{"formula": "TaMoS2Se2", "sg": "Pm", "xc": "PBE+D3(BJ)", "volume [Å³/atom]": 19}
{"formula": "CoCuP2Y", "sg": "No. 119", "xc": "MACE-MPA-0 (machine-learned potential)", "volume [Å³/atom]": 14}
{"formula": "InGaSe2", "sg": "Cm", "xc": "PET-OMat-S+D3(BJ) (machine-learned potential)", "volume [Å³/atom]": 27}
{"formula": "lanthanum tritelluride (LaTe3)", "sg": "No. 63", "xc": "PBE+D3(BJ)", "volume [Å³/atom]": 31}
{"formula": "Al4As2NSb", "sg": "No. 25", "xc": "MACE-MPA-0 (machine-learned potential)", "remark": "doubtful: it relaxed to a cell whose proportions differ from the given one's by over 8%", "volume [Å³/atom]": 20}
{"formula": "ordered Sn0.5Si0.5O2", "sg": "No. 65", "xc": "PET-OMat-S (machine-learned potential)", "volume [Å³/atom]": 10}
{"formula": "Ga6TaY", "sg": "No. 107", "xc": "PET-MAD-S 1.6 (machine-learned potential)", "remark": "doubtful: it relaxed to a cell whose proportions differ from the given one's by over 8%", "volume [Å³/atom]": 18}
{"formula": "ordered Co2Si0.5Ge0.5", "sg": "No. 11", "xc": "DFT (PBEsol)", "volume [Å³/atom]": 11}